Cu at the (101̄3)[12̄10] symmetric tilt grain boundary in hcp Ru, substituting for Ru, 1.5 solute atoms per nm² | r2SCAN | shortest Cu–Ru interatomic distance: 2.50 Å | q_Bader(Cu solute): 0.05 e | grain boundary expansion relative to the clean boundary, measured along the boundary normal: -0.02 Å